Simulation summary

| compound | space group | case | functional | D(E) averaged from about 0.4 eV below to about 0.4 eV above E_F [states/eV per atom] |
|---|---|---|---|---|
| Mo7Nb9 | Pm-3m | Hf(Nb) (next to 7 Mo and 1 Nb), 1 in every 18 substituted | hybrid DFT (HSE06) | 0.697 |